Computed values

Formula	Space group	Functional	Result
MgSn$_2$	No. 70	r2SCAN	distance between the nearest magnesium and tin atoms 3.12 angstrom
Sc$_3$Pd$_2$Zn	No. 123	r2SCAN	distance between the nearest scandium and palladium atoms 2.85 angstrom; distance between the nearest scandium and zinc atoms 2.88 angstrom
La$_4$MgAl	No. 12	r2SCAN	distance between the nearest lanthanum and aluminum atoms 3.30 angstrom; distance between the nearest lanthanum and magnesium atoms 3.39 angstrom
Sr3Zn4Sn4	Immm	r2SCAN	Zn–Zn nearest-neighbor distance 2.47 angstrom; distance between the nearest zinc and tin atoms 2.62 angstrom; distance between the nearest strontium and tin atoms 3.48 angstrom; distance between the nearest strontium and zinc atoms 3.50 angstrom
MgTa3Ru4	I4/mmm	r2SCAN	distance between the nearest tantalum and ruthenium atoms 2.69 angstrom; distance between the nearest magnesium and ruthenium atoms 2.71 angstrom
MnCoAl$_5$	No. 123	r2SCAN	distance between the nearest cobalt and aluminum atoms 2.40 angstrom; Al–Al nearest-neighbor distance 2.62 angstrom; distance between the nearest manganese and aluminum atoms 2.75 angstrom
Rb$_2$KCmF$_6$	No. 14	r2SCAN	shortest Cm–F bond length 2.27 angstrom; distance between the nearest potassium and fluorine atoms 2.60 angstrom; distance between the nearest rubidium and fluorine atoms 2.79 angstrom
CaAu$_3$Sn	No. 129	r2SCAN	distance between the nearest gold and tin atoms 2.61 angstrom; distance between the nearest calcium and gold atoms 3.29 angstrom
Pd5Pt	Cmmm	r2SCAN	Pd–Pd nearest-neighbor distance 2.76 angstrom; distance between the nearest palladium and platinum atoms 2.76 angstrom
Rb$_3$Ce$_3$InSe$_8$	No. 166	r²SCAN+rVV10	distance between the nearest indium and selenium atoms 2.83 angstrom; distance between the nearest cerium and selenium atoms 2.93 angstrom; distance between the nearest rubidium and selenium atoms 3.43 angstrom
VFeRu2	Fm-3m	r2SCAN	distance between the nearest iron and ruthenium atoms 2.58 angstrom; distance between the nearest vanadium and ruthenium atoms 2.58 angstrom
DyHIBr	R3m	r²SCAN+rVV10	distance between the nearest dysprosium and hydrogen atoms 2.25 angstrom; distance between the nearest dysprosium and bromine atoms 2.92 angstrom; distance between the nearest hydrogen and iodine atoms 3.08 angstrom
Ca2Ni5B4	C2/m	r2SCAN	B–B nearest-neighbor distance 1.66 angstrom; distance between the nearest nickel and boron atoms 1.99 angstrom; distance between the nearest calcium and boron atoms 2.78 angstrom
WMoNiRu	No. 47	r2SCAN	distance between the nearest nickel and ruthenium atoms 2.69 angstrom; distance between the nearest tungsten and molybdenum atoms 2.69 angstrom
Na$_3$UO$_4$	No. 139	r²SCAN+U	distance between the nearest uranium and oxygen atoms 1.99 angstrom; distance between the nearest sodium and oxygen atoms 2.32 angstrom
K3Np3SnS8	R-3m	r²SCAN+rVV10	distance between the nearest tin and sulfur atoms 2.68 angstrom; distance between the nearest neptunium and sulfur atoms 2.79 angstrom; distance between the nearest potassium and sulfur atoms 3.18 angstrom
Ca3Ni2Cu2As4	P-3m1	r2SCAN	distance between the nearest nickel and arsenic atoms 2.27 angstrom; distance between the nearest copper and arsenic atoms 2.33 angstrom; distance between the nearest calcium and arsenic atoms 2.97 angstrom
HfZr2C2	Immm	r2SCAN	distance between the nearest zirconium and carbon atoms 2.27 angstrom; distance between the nearest hafnium and carbon atoms 2.33 angstrom
Pr$_6$Fe$_{13}$Zn	No. 140	r2SCAN	Fe–Fe nearest-neighbor distance 2.45 angstrom; distance between the nearest praseodymium and iron atoms 3.03 angstrom; distance between the nearest praseodymium and zinc atoms 3.21 angstrom
RbZnInBr4	P21/m	r²SCAN+rVV10	distance between the nearest zinc and bromine atoms 2.38 angstrom; distance between the nearest indium and bromine atoms 3.24 angstrom; distance between the nearest rubidium and bromine atoms 3.36 angstrom
KYMnSe3	Cmcm	r²SCAN+rVV10	distance between the nearest manganese and selenium atoms 2.47 angstrom; distance between the nearest yttrium and selenium atoms 2.87 angstrom; distance between the nearest potassium and selenium atoms 3.31 angstrom
Ba2IrTaO6	Fm-3m	r2SCAN	distance between the nearest tantalum and oxygen atoms 1.99 angstrom; distance between the nearest iridium and oxygen atoms 2.07 angstrom; distance between the nearest barium and oxygen atoms 2.87 angstrom
CuInSnSe$_4$	No. 74	r²SCAN+rVV10	distance between the nearest copper and selenium atoms 2.40 angstrom; distance between the nearest tin and selenium atoms 2.70 angstrom; distance between the nearest indium and selenium atoms 2.72 angstrom
YMgFe$_4$	No. 216	r2SCAN	Fe–Fe nearest-neighbor distance 2.54 angstrom; distance between the nearest magnesium and iron atoms 2.99 angstrom; distance between the nearest yttrium and iron atoms 2.99 angstrom